First-principles data

With r²SCAN, we obtain for CrBO₄ in I4̄ an energy of formation of -2.03 eV/atom.